DFT results

Crystal, Space group, Case, Method, Remark, Result
MgIrZn, I4mm, -, PBEsol, -, K_0 117 GPa
In₃Ga₂P₄As, Imm2, "biaxial ε_∥ = -0.5%, (001) plane", HSE06, -, cell volume per atom 23.9 Å^3/atom
RhPt2Sn2, P-3m1, -, PBEsol, -, cell volume per atom 18.8 Å^3/atom
TiNb₃Cu₂Al₆, R3m, -, PET-OMat-S (machine-learned potential), -, E_form -0.39 eV per atom
Ni2Ga2Pb, P-3m1, -, HSE06, -, "stiffness matrix element C33 223.1 GPa; stiffness matrix element C44 40.40 GPa; VRH Poisson's ratio 0.366; longitudinal acoustic velocity (polycrystalline average) 3.921 km s⁻¹; speed of sound (shear waves, polycrystal) 1.802 km s⁻¹; Debye temperature from elastic constants 239.4 K"
ZrSe₂, Pbca, -, PBEsol, -, lowest zone-center optical phonon frequency (negative if imaginary) 48.85 1/cm
BaSrCa₂P₂O, I4mm, uniaxial strain ∥ [001]: +0.5%, r2SCAN, without LO-TO splitting, highest-frequency Γ mode without LO–TO splitting 384 1/cm
ordered PbGe₀.₂₅Sn₀.₇₅, Cmm2, uniaxial strain ∥ [001]: +3.6%, LDA, -, cell volume per atom 35.8 Å^3/atom
LaCuSn, F4̄3m, -, PBEsol, without LO-TO splitting, highest-frequency Γ mode without LO–TO splitting 152 1/cm
CdAl₄P₄Te, R3m, -, PBEsol, -, K_0 75 GPa
La2PtGa3, Imm2, -, HSE06, -, cell volume per atom 23.6 Å^3/atom
La₃Bi₆SbAs₂, C2/m, "biaxial ε_∥ = +1%, (010) plane", r2SCAN, -, cell volume per atom 29.6 Å^3/atom
InGaSSe₂, Cc, "biaxial ε_∥ = -0.5%, (010) plane", r2SCAN, -, lowest zone-center optical phonon frequency (negative if imaginary) 50.34 1/cm; ε_∞ (isotropic average) 6.340; zero-frequency electronic refractive index (directional average) 2.518
Zr5W, C2/m, -, r2SCAN, -, mean distance between the Zr site and its first-shell neighbors 3.257 Å
Cs2TiF6, P-3m1, -, DD-r²SCANH, -, calculated direct band gap 10.09 eV
ScZrRuPt, F4̄3m, "+2% biaxial strain parallel to (001), zero out-of-plane strain", HSE06, -, mean density of states in a window of roughly ±0.2 eV centred on E_F 0.594 states/eV per atom; mean magnitude of the group velocity on the Fermi surface 5.124 10⁵ m/s; E(ε) − E(0) 13.08 meV/atom; mean in-plane stress (negative in compression) 5.953 GPa